crystal; case; method; result
low quartz (silica); B_{Si}-Fᵢ associate, defect charge -1, C1 point symmetry; PBEsol at r2SCAN's lattice; "average distance between the defect B atom and 3 neighboring O atoms 1.370 Å; F-Si bond distance at the defect site 1.647 Å"
rock-salt magnesium oxide; B_{Mg}-F_{O} associate, charge state +1, Cs symmetry; RPBE at r2SCAN's lattice; "average distance between the defect B atom and 3 neighboring O atoms 1.542 Å; smallest bond length r(F–Mg) at the defect centre 2.020 Å"